## reaction ClCN(g) + e⁻ → CN⁺(g) + Cl(g) + 2e⁻, parent molecule: cyanogen chloride
ωB97M-V//ωB97X-D3(BJ) results
thermochemical threshold at 0 K: 18.48 eV

## dissociative electron attachment to gas-phase MgBr(NH2) yielding Mg(NH2)⁻ + Br
PBE0-D3(BJ)//ωB97X-D3(BJ) results
remark: not checked against measurements
thermochemical threshold at 0 K: 3.14 eV

## the gas-phase dissociative electron attachment e⁻ + Si(nBu)Cl3 → SiCl3⁻ + nBu
r2SCAN-D4//ωB97X-D3(BJ) results
remark: not checked against measurements
thermochemical threshold at 0 K: 0.85 eV

## the gas-phase dissociative electron attachment e⁻ + SbEt3 → SbEt2 + C2H5⁻
ωB97M-V//ωB97X-D3(BJ) results
remark: not checked against measurements
thermochemical threshold at 0 K: 2.61 eV

## gas-phase dissociative electron attachment e⁻ + Sn(NHMe)4 → Sn(NHMe)3 + NHMe⁻
ωB97M-V//ωB97X-D3(BJ) results
remark: not checked against measurements
thermochemical threshold at 0 K: 2.35 eV

## electron-impact ion-pair formation from gas-phase PH2(NH2) giving PH(NH2)⁺ and H⁻
CCSD(T)//ωB97X-D3(BJ) results
remark: not checked against measurements
thermochemical threshold at 0 K: 9.80 eV

## gas-phase dissociative electron attachment e⁻ + TiCl(OMe) → TiCl⁻ + OCH3
r2SCAN-D4//ωB97X-D3(BJ) results
remark: not checked against measurements
thermochemical threshold at 0 K: 3.80 eV

## the gas-phase dissociative electron attachment e⁻ + Co(CO)(NO)(NCMe) → Co(NO)(NCMe)⁻ + CO, NCMe: acetonitrile
B2GP-PLYP-D3(BJ)//ωB97X-D3(BJ) results
remark: not checked against measurements
thermochemical threshold at 0 K: 0.49 eV

## gas-phase dissociative ionization e⁻ + Al(CH2tBu)Cl2 → AlCl2⁺ + CH2tBu + 2 e⁻
r2SCAN-D4//ωB97X-D3(BJ) results
remark: not checked against measurements
thermochemical threshold at 0 K: 11.09 eV

## the gas-phase dissociative ionization e⁻ + InO(OH) → InO + OH⁺ + 2 e⁻
CCSD(T)//ωB97X-D3(BJ) results
remark: not checked against measurements
thermochemical threshold at 0 K: 16.07 eV

## electron-impact ion-pair formation from gas-phase SnCl3 giving SnCl2⁺ and Cl⁻
CCSD(T)//ωB97X-D3(BJ) results
remark: not checked against measurements
thermochemical threshold at 0 K: 8.25 eV

## non-resonant production of the W⁺/I⁻ ion pair by electron impact on gaseous WI
ωB97M-V//ωB97X-D3(BJ) results
remark: not checked against measurements; includes a large, rough spin-orbit shift
thermochemical threshold at 0 K: 7.51 eV

## gas-phase dissociative electron attachment e⁻ + Al(SiMe3)Cl2 → Al(SiMe3)Cl + Cl⁻
PBE0-D3(BJ)//ωB97X-D3(BJ) results
remark: not checked against measurements
thermochemical threshold at 0 K: 1.37 eV

## gas-phase dissociative ionization e⁻ + Ru(CO)3(PMe3) → Ru(CO)3⁺ + PMe3 + 2 e⁻
r2SCAN-D4//ωB97X-D3(BJ) results
remark: not checked against measurements
thermochemical threshold at 0 K: 9.93 eV

## NH2⁻ formation from TaF(NH2) by gas-phase DEA with loss of neutral TaF
r2SCAN-D4//ωB97X-D3(BJ) results
remark: not checked against measurements; a ground state's spin is unsure
thermochemical threshold at 0 K: 4.21 eV

## dissociative (e,2e) reaction of gas-phase AsCl2Br leading to neutral AsCl2 and the Br⁺ ion
B2GP-PLYP-D3(BJ)//ωB97X-D3(BJ) results
remark: not checked against measurements
thermochemical threshold at 0 K: 14.23 eV

## the gas-phase dissociative ionization e⁻ + PS → P + S⁺ + 2 e⁻
ωB97M-V//ωB97X-D3(BJ) results
remark: not checked against measurements; unsure, as CCSD(T) disagrees
thermochemical threshold at 0 K: 14.99 eV

## gas-phase dissociative electron attachment e⁻ + ZnEt(nBu) → ZnEt⁻ + nBu
PBE0-D3(BJ)//ωB97X-D3(BJ) results
remark: not checked against measurements
thermochemical threshold at 0 K: 2.02 eV

## gas-phase dissociative ionization e⁻ + AlMe2Et → AlMe2 + C2H5⁺ + 2 e⁻
ωB97M-V//ωB97X-D3(BJ) results
remark: not checked against measurements
thermochemical threshold at 0 K: 11.36 eV

## gas-phase dissociative electron attachment e⁻ + Si(O)Me2 → SiMe2 + O⁻
ωB97M-V//ωB97X-D3(BJ) results
remark: not checked against measurements
thermochemical threshold at 0 K: 5.06 eV

## dissociative electron attachment to gas-phase SiCl2BrI yielding SiClBrI⁻ + Cl
B2GP-PLYP-D3(BJ)//ωB97X-D3(BJ) results
remark: not checked against measurements
thermochemical threshold at 0 K: 1.36 eV

## gas-phase dissociative ionization e⁻ + Ta(NEt)F3 → TaF3 + NEt⁺ (rearranged) + 2 e⁻
ωB97M-V//ωB97X-D3(BJ) results
remark: not checked against measurements
thermochemical threshold at 0 K: 12.51 eV

## gas-phase dissociative ionization e⁻ + AlMe2(CH2SiMe3) → AlMe2⁺ + CH2SiMe3 + 2 e⁻
r2SCAN-D4//ωB97X-D3(BJ) results
remark: not checked against measurements
thermochemical threshold at 0 K: 9.60 eV

## dissociative electron attachment to gas-phase GeBr2I yielding GeBrI⁻ + Br
B2GP-PLYP-D3(BJ)//ωB97X-D3(BJ) results
remark: not checked against measurements
thermochemical threshold at 0 K: -0.12 eV

## the gas-phase dissociative ionization e⁻ + MoOF → MoF⁺ + O + 2 e⁻
B2GP-PLYP-D3(BJ)//ωB97X-D3(BJ) results
remark: not checked against measurements
thermochemical threshold at 0 K: 14.57 eV

## gas-phase dissociative electron attachment e⁻ + SiCl3(acac) → SiCl2(acac) + Cl⁻, acac: acetylacetonato
r2SCAN-D4//ωB97X-D3(BJ) results
remark: not checked against measurements
thermochemical threshold at 0 K: -0.74 eV

## gas-phase dissociative electron attachment e⁻ + MoMeF3 → MoF3 + CH3⁻
r2SCAN-D4//ωB97X-D3(BJ) results
remark: not checked against measurements
thermochemical threshold at 0 K: 2.39 eV

## PtCl2⁻ + CO channel of dissociative attachment to PtCl2(CO) in the gas phase
CCSD(T)//ωB97X-D3(BJ) results
remark: not checked against measurements
thermochemical threshold at 0 K: -2.02 eV

## gas-phase dissociative electron attachment e⁻ + V(OMe)3 → V(OMe)2⁻ + OCH3
B2GP-PLYP-D3(BJ)//ωB97X-D3(BJ) results
remark: not checked against measurements; spin-contaminated
thermochemical threshold at 0 K: 3.31 eV

## gas-phase dissociative ionization e⁻ + AsHMe2 → AsHMe⁺ + CH3 + 2 e⁻
B2GP-PLYP-D3(BJ)//ωB97X-D3(BJ) results
remark: not checked against measurements
thermochemical threshold at 0 K: 11.12 eV

## dissociative (e,2e) reaction of gas-phase TiCl3(O2CH) leading to neutral TiCl2(O2CH) and the Cl⁺ ion
B2GP-PLYP-D3(BJ)//ωB97X-D3(BJ) results
remark: not checked against measurements
thermochemical threshold at 0 K: 16.27 eV

## dissociative electron attachment to gas-phase CoH producing Co⁻ and H
CCSD(T)//ωB97X-D3(BJ) results
remark: not checked against measurements; spin-contaminated
thermochemical threshold at 0 K: 1.64 eV